Calculated properties

r2SCAN+rVV10 run on a-SiCN:H (39 at.% H, Si₃₆N₂₂C₂₈H₅₄), reaction Si-CH3 + HCl → Si-Cl + CH4 of one molecule with one Si-CH3 bond, at one 1.87 Å bond picked as typical, with the attacked Si bonded to 4 C, and the leaving C to 3 H and 1 Si at angles of 111°, 111° and 112° to the bond, in the product (remark: the glass is a bond-switching model) finished: net Bader charge of the silicon atom under attack = 2.82 e, partial charge (Bader) on the molecule's Cl = -0.79 e
r2SCAN+rVV10 run on Si₂₇C₁₈O₄₅H₅₄ model of porous organosilicate glass (SiCOH) with two methyls for every three silicon atoms, reaction Si-CH3 + HF → Si-F + CH4 of one molecule with one Si-CH3 bond, at one 1.84 Å bond picked for a low product, with the attacked Si bonded to 3 O and 1 C, and the leaving C to 3 H and 1 Si at angles of 109°, 111° and 113° to the bond, at the transition state (remark: the glass is a bond-switching model) finished: net Bader charge of the silicon atom under attack = 3.19 e, net atomic charge of the leaving C from Bader analysis = -0.70 e, partial charge (Bader) on the molecule's F = -0.80 e, Bader charge q(H) of the transferred atom = 0.44 e
r2SCAN+rVV10 run on hydrogenated amorphous silicon carbide (a-SiC:H, 42 at.% H, Si₄₀C₄₄H₆₀ cell), reaction Si-H + H2O → Si-OH + H2 of one molecule with one Si-H bond, at one 1.49 Å bond picked for a low product, with the attacked Si bonded to 1 H and 3 C, and the leaving H to 1 Si, at the transition state (remark: the glass is a bond-switching model) finished: net Bader charge of the silicon atom under attack = 2.80 e, net atomic charge of the leaving H from Bader analysis = -0.59 e, partial charge (Bader) on the molecule's O = -1.35 e, Bader charge q(H) of the transferred atom = 0.55 e